- reaction Si3H8* → SiH3SiH2SiH2* + H* on Si-terminated IrSi(011) (axes b < a < c) precovered with 2.5 CH2CHCH2 per nm², simulation cell of 1.57 nm² in the surface plane: harmonic transition-state theory on r2SCAN+rVV10//rev-vdW-DF2 (remark: the same calculation in rev-vdW-DF2 missed its lab check on clean surfaces' barriers; the saddle has no imaginary mode on a rigid slab; the layer rearranges into a higher form than its reference, and a lower one may exist; any barrier to entering the layer is left out; the saddle is mainly another motion than the bond's breaking) log₁₀ of the reaction probability per gas-surface collision at 300 °C, without blocking by the layer -6.4
- bare CoSi2(111), ending in a Si-Co-Si trilayer, ordered monolayer of the thiol C12H26S (R-SH → RS* + ½ H2, R = dodecyl), 5.47 molecules per nm², 2 per cell: rev-vdW-DF2 (remark: this kind of calculation missed its lab check; such changes were mostly too negative) change in work function after coating (Δφ) -2.38 eV
- interstitial H near the interface of Al2O3 on Al0.25Ga0.75N(0001), 2.4 Å into the Al0.25Ga0.75N from interface 2, the N face, (000-1), of Al0.25Ga0.75N against Al2O3, bonded to 1 N at charge +1, bonded to 2 Al + 1 Ga at charge -1: HSE06 hybrid DFT (remark: one site in one model) total spin moment in charge state +1 0.00 Bohr magnetons, length of the shortest bond formed by the H atom, with N, charge state +1 1.014 Å, IAO atomic charge of H for the defect in charge state +1 0.26 e
- aqueous-phase reaction between H$_2$O and GeH$_2$F(SiH$_3$) forming GeH$_2$F(OH) and SiH$_4$, 1 M undissociated species in pure water, implicit solvent only: ωB97M-V/C-PCM//B3LYP-D4 (remark: checked against only a few measurements) reaction free energy at 25 °C -35.1 kJ/mol
- CH$_2$OH(ads) on PhEt/Mo(321) (PhEt coverage 1.2 nm⁻²), 1.67 nm² cell, PhEt: ethylbenzene: rev-vdW-DF2 (remark: this method missed its lab check on clean surfaces) formation energy relative to CH$_4$(g), H$_2$O(g) and H$_2$(g) 0.37 eV
- SnO$_2$(s) [P42/mnm], etch reaction SnO2(s) + 4 iPrOH(g) → Sn(OiPr)4(g) + 2 H2O(g): RPBE//r2SCAN+rVV10 (remark: only r2SCAN+rVV10 has a lab check's verdict) energy change of the overall reaction per etched atom 1.17 eV
- adsorbed CH$_3$NH$_2$ on the Al/Cu-terminated (001) facet of the η2 phase of CuAl (lattice parameters a > c > b): detailed balance with unit sticking on rev-vdW-DF2 (remark: this method missed its lab check on binding energies) log₁₀ of the desorption rate coefficient in s⁻¹ at 200 °C 3.1, log₁₀ of the desorption rate coefficient in s⁻¹ at 300 °C 5.4, log₁₀ of the desorption rate coefficient in s⁻¹ at 400 °C 7.0
- pristine rutile TiO$_2$(110), etch step *TiF + HF(g) → *TiF-F + H (on 1 O) (HF splitting its H-F bond; once the site has reacted with 1 HF), lateral cell area of 1.15 nm²: transition-state theory on r2SCAN+rVV10 (remark: not checked against measurements; a higher saddle may lie on the way; sensitive to the slab's thickness) common logarithm of the reaction frequency per free site in s⁻¹ at 250 °C, gas supplied at 1 Torr 2.5, common logarithm of the reaction frequency per free site in s⁻¹ at 600 °C, gas supplied at 1 Torr 2.6, log10 k (k in s⁻¹) at 25 °C, starting from the adsorbed state -2.4, log10 k (k in s⁻¹) at 250 °C, starting from the adsorbed state 4.4, log10 k (k in s⁻¹) at 600 °C, starting from the adsorbed state 8.0
- reaction SiN(C(CH3)(NCH3))(CH3)* → Me-amd* + Si* on Ni/Si-terminated NiSi(010) (axes b < a < c), Me-amd: N,N'-dimethylacetamidinate: harmonic transition-state theory on optB88-vdW//rev-vdW-DF2 (remark: the same calculation in rev-vdW-DF2 missed its lab check on barriers) log10 k$_f$(200 °C) in s⁻¹ 7.7, log10 k$_f$(300 °C) in s⁻¹ 8.5, log10 k$_f$(400 °C) in s⁻¹ 9.1, base-10 logarithm of the per-site reverse rate constant in s⁻¹ at 300 °C and unit coverages 4.6
- GaN(0001), with three Cl for every four top Ga atoms, recoil ejection of GaCl from the surface, kick along the outward normal to the group GaCl as a whole with ligands that it shared with its neighbours, which has 3 Ga-N, 1 Ga-Cl and 1 Cl-Ga bonds to the surface and whose Ga lies 2.12 Å below the highest atom, 1.05 nm² cell at 0 K: r2SCAN molecular dynamics (remark: not checked against measurements; may be off, as the trajectory didn't conserve energy well) estimated outward kinetic energy of the ejected GaCl$_3$ after a recoil of 8.724 eV 0.28 eV
- SiO$_2$ on Si(001), Si dangling bond (backed by three Si, a model of the Pb1 centre) near the interface, 0.6 Å into the Si from interface 2, total charge 0, reaction: Si-H + H2S → Si-SH + H2: r2SCAN+rVV10 + transition-state theory with a kT/h prefactor (remark: one path at one site in one model; not checked against measurements) common logarithm of the zero-point-corrected back-reaction rate in s⁻¹ at 125 °C -10.1, common logarithm of the zero-point-corrected back-reaction rate in s⁻¹ at 400 °C -0.5
- Rh in place of one Ta atom 0.8 Å below the Si-terminated TaSi2(10-12) surface: r2SCAN+rVV10 on rescaled rev-vdW-DF2 geometries (remark: the same calculation in rev-vdW-DF2 missed its lab check on pure metals) energy to replace one tantalum atom with rhodium using the elemental solids as reservoirs -0.30 eV, energy of segregation from the corresponding site 4.2 Å deep to this site (negative if favorable) -1.33 eV
- inward diffusion of F at the Si/Ti-terminated C54-TiSi$_2$(131) surface, axes a < b < c, the most weakly bound atom of an adsorbed layer of 9.5 F atoms/nm² (7 per cell), with the others left on the surface, from its most stable site on the surface to that up to 2.15 Å deep: r2SCAN+rVV10 + harmonic transition-state theory on rescaled rev-vdW-DF2 geometries and vibrations (remark: not checked against measurements; metastable, as a structure with a displaced host atom lies lower; rough, as the saddle is mainly a motion of other atoms; the saddle leads to a state with another adatom moved) log₁₀ rate constant (s⁻¹) at 200 °C -23.6, log₁₀ rate constant (s⁻¹) at 300 °C -17.3, log₁₀ rate constant (s⁻¹) at 400 °C -12.9
- amorphous oxide with a metal composition of In:Ga:Zn = 2:3:1, O atom (neighbours Ga at 1.84 Å (which has 4 O), Ga at 1.85 Å (4 O), In at 2.25 Å (6 O); 2.57 Å from the defect) at interstitial H (charge -1; as H on metal; nearest metals Ga at 1.5 Å, Ga at 2.4 Å, Ga at 2.8 Å, Ga at 3.1 Å and Ga at 3.3 Å): r2SCAN meta-GGA (remark: such values missed their lab check; a learned potential made the glass; usually not the lowest form at this charge; includes a lasting rearrangement of the glass) C_Q(¹⁷O) 4.60 MHz, η$_Q$ 0.56
- bare Pt(111), C atom (in CH3; bonded to 3 H, and to Pt of the surface) of the adsorbed product of the step OMe* → O* + CH3* (earlier: OMe is adsorbed alone), coverage 0.94 per nm²: RPBE ΔSCF on r2SCAN+rVV10 geometries (remark: not checked against measurements; the program warned about the relaxation's electronic state; the product may have lower forms) core-level C 1s binding-energy shift (relative to C bonded to 3 H and O in gaseous MeOH, after adding the adsorbate-free surface's work function) -3.83 eV
- adsorbed RuCl2(CO)3 on Al-terminated RuAl(100) carrying 3.7 pre-adsorbed Cl per nm², surface cell area 1.07 nm²: rev-vdW-DF2 (remark: this method missed its lab check on clean surfaces; the search may have missed a lower arrangement of the layer) adsorbate binding energy (negative = attractive) -4.10 eV
- amorphous In-Ga-Zn oxide (In:Ga:Zn = 2:1:3), O atom (neighbours Ga at 1.92 Å (which has 4 O), In at 2.19 Å (6 O), In at 2.21 Å (5 O), In at 2.43 Å (6 O); 2.69 Å from the defect) at an O vacancy (charge +2; the missing O was bonded to 3 In and 1 Zn; nearest metals In at 2.2 Å, Zn at 2.4 Å, In at 2.4 Å, In at 2.5 Å and Zn at 2.8 Å): r2SCAN with half a core hole (remark: such values missed their lab check; a learned potential made the glass) oxygen K-edge absorption threshold shift ΔE relative to the same atom in the absence of the defect 0.01 eV, ΔE$_{centroid}$ (O K-edge XAS, relative to the same atom without the defect) -0.52 eV
- rhombohedral ZnInGaO$_4$ [R3m], Au dopant on an In site, ordered approximant, 1×10²⁶ neutral defects/m³: r2SCAN + T-matrix and Boltzmann transport (remark: this method missed its lab check; the real, disordered material conducts heat much less well) lattice thermal conductivity perpendicular to the c axis at 300 K 22.9 W/mK, lattice thermal conductivity along the c axis at 300 K 15.3 W/mK
- a 4-atom Al cluster on monolayer MoTe2, unreacted with the surface: HSE06+D3(BJ)//r2SCAN+rVV10 (remark: the same calculation in r2SCAN+rVV10 missed its lab check; the program warned about an electronic state) E(heaped or upright) − E(flat-lying) 0.56 eV
- Ru [P6$_3$/mmc], ordered substitutional alloy with Ni occupying 1/16 of the Ru sites, Ru$_{15}$Ni (P$\bar{6}$m2), uncharged cell, stretched in the [0001] direction with all other strains free to relax: GGA-PBEsol true stress at 11.2% elongation 39.8 GPa, true stress at 12.5% elongation 39.6 GPa, true stress at 15% elongation 39.0 GPa, true stress at 17.5% elongation 38.3 GPa
- bixbyite In2O3 [Ia-3], Ir on In's site, charge +3, spin 3/2, on the In site with 6 O at a mean 2.18 Å, about S6 symmetry, nucleus: In with 6 O at 2.09 to 2.38 Å, 3.4 Å from the atom with the most spin, mean of 6 alike: HSE06 hybrid DFT (remark: the isotropic part lacks core polarization) A$_{iso}$(¹¹⁵In) -2.89 MHz, anisotropic ¹¹⁵In hyperfine interaction constant b (A∥ = a + 2b) 2.82 MHz
- bare monoclinic-phase HfO$_2$ (001) substrate, surface Hf atom (bonded to 6 O, and to C of the adsorbate; 0.8 Å below the adsorbate-free surface's top heavy atom) beside reacted AlEt3 (split into C4H10Al (on Hf and O) and C2H5 (on Hf)), coverage 0.95 × 10¹⁴ cm⁻²: PBEsol ΔSCF on r2SCAN+rVV10 geometries (remark: its lab check passed, but had no case like this; the surface is metastable, as it has a lower form; other products may be lower; less sure for a transition metal in a compound) Hf 4f7/2 core-level shift with respect to the substrate line 0.02 eV
- amorphous Si$_3$N$_4$ with NH$_2$ and NH (rearranged configuration), one impact of a neutral 50 eV Ar atom, angle of incidence 75° (normal = 0°), 0.93 Å from H 0.8 Å below the top and 1.55 Å from N 1.4 Å below the top, 0 K, depth below the topmost host atom, negative for positions above it: r2SCAN molecular dynamics (remark: one trajectory, not a mean; a learned potential made the glass) kinetic energy (KE) of the substrate atoms at a simulation time of 22.6 fs 2.49 eV, kinetic energy (KE) of the substrate atoms at a simulation time of 27.2 fs 3.05 eV, kinetic energy (KE) of the substrate atoms at a simulation time of 54.4 fs 3.19 eV, kinetic energy (KE) of the substrate atoms at a simulation time of 81.6 fs 4.23 eV, kinetic energy (KE) of the substrate atoms at a simulation time of 108.7 fs 3.78 eV, kinetic energy (KE) of the substrate atoms at a simulation time of 135.8 fs 3.61 eV
- the reactant complex of the gas-phase protolysis Rh(acac)(cod) + CH3CH(CH3)OH → Rh(CH3CH(CH3)O)(cod) + Hacac, singlet; Hacac: acetylacetone (enol), acac: acetylacetonate, cod: 1,5-cyclooctadiene: r2SCAN-D4//ωB97X-D3(BJ) (remark: not checked against measurements) H(298 K) − ΣH(free reactants, 298 K) -33.9 kJ/mol
- thermal ALD of W on W(110) using WBr5 and (CH3)3CNH2, doses: 10 Pa for 2 s then 100 Pa for 10 s, with 5 s purges: a mean-field microkinetic model on optB88-vdW//rev-vdW-DF2 (worse than guessing on published processes) (remark: this model missed its lab check; no growth of W; that may be false, as this functional puts deposition too far uphill; the outcome rests on a by-product's vapour pressure, which is very unsure) net GPC (W, 200 °C) 0.00 atoms/nm²
- Al-terminated NiAl(100) with an adsorbed F atom: RPBE//rev-vdW-DF2 (remark: the same calculation in rev-vdW-DF2 missed its lab check) adsorbate binding energy (negative = attractive) -5.60 eV, ΔE$_{form}$ (ref. HF(g) and H$_2$(g)) -1.92 eV
- Pca2₁ HfO$_2$ with 6.25% La on cation sites and compensating vacancies on 1.56% of O sites, dopants filling adjacent cation planes perpendicular to the b axis in turn, σ = 0, Hf$_{30}$La$_2$O$_{63}$ supercell: r2SCAN+rVV10 (remark: not checked against measurements) arithmetic mean of the Voigt and Reuss bulk moduli 207 GPa, modulus of rigidity (Hill average) 108 GPa
- sphalerite (ZnS), Mo dopant on a Zn site, under the most favourable growth conditions for the dopant, Δμ_Mo = 0 eV and Δμ_Zn = -0.5 eV relative to the elemental phases: r2SCAN with HSE06 band edges (remark: not checked against measurements) formation energy at the VBM for charge state +2 -0.42 eV, formation energy at the VBM for charge state +1 0.86 eV, formation energy at the VBM for charge state 0 2.94 eV, formation energy at the VBM for charge state -1 6.55 eV, formation energy at the VBM for charge state -2 9.65 eV, formation energy for E$_F$ in the middle of the band gap 2.55 eV
- freestanding ZrO$_2$ membrane with (001) faces and 6 cation layers, derived from the polar oIII polymorph (Pca2_1), c as the polar axis, 1×2 supercell of area 53 Å², positive and negative faces capped with 2 OH⁻ and 2 H⁺ respectively, 1 Zr replaced by Hf in the cation layer nearest the positive face: LDA on r2SCAN+rVV10 geometries (remark: not checked against measurements) solution energy (taking up monoclinic HfO2 and giving off monoclinic ZrO2) 0.030 eV per Hf
- bilayer of a-Al$_2$O$_3$ on top of a-InGa$_3$Zn$_2$O$_8$, O atom (bonded to 2 Al at 1.73 to 1.75 Å with an angle of 98°; 1.6 Å from the defect's centre; 2.7 Å into the amorphous Al2O3 from the interface) at an O vacancy (charge +2; 1.2 Å into the amorphous Al2O3 from the interface) in a stack: PBEsol ΔSCF on HSE06 geometries (remark: atoms' shifts narrowly missed their lab check; one small model of the interface; includes a wider rearrangement of the stack; atoms move off their sites) core-level shift (CLS) of O 1s from its mean binding energy inside the pristine (defect-free) amorphous Al$_2$O$_3$ -0.78 eV, ΔE$_{init}$(O 1s) relative to the mean binding energy inside defect-free a-Al$_2$O$_3$ -0.55 eV, total minus initial-state O 1s BE shift, both measured from the mean line inside the amorphous Al$_2$O$_3$ with the defect absent -0.23 eV
- amorphous ternary oxide containing indium and gallium in a mole ratio of 1 to 2, O atom (bonded to 2 In and 2 Ga at 1.89 to 2.32 Å), defect-free, melt-quenched sample 6: r2SCAN meta-GGA (remark: such values missed their lab check; a learned potential made the glass) C_Q(¹⁷O) -2.95 MHz, η$_Q$ 0.72
- adsorbate-free InP(110), reaction As (adatom) + P (top layer) → As (top layer) + P (adatom) (an adatom's exchange into the top layer), 1.47 nm² slab cell: r2SCAN+rVV10 ZPE correction to E$_a$ -0.01 eV